Calculated properties

PBEsol+DMFT gives a TiAu₂(101) slab (No. 139) (6.3 Å film) a largest long-lived d-shell local moment in the paramagnetic state of 0.678 Bohr magnetons, a maximum equal-time d-shell moment of 1.740 Bohr magnetons and a quasiparticle mass enhancement 1/Z of 1.555.
hybrid DFT (HSE06) gives Heusler ScCu2Ga (Fm-3m) (remark: doubtful: it includes the strain energy of another functional's geometry) a heat of formation of -0.43 eV atom⁻¹.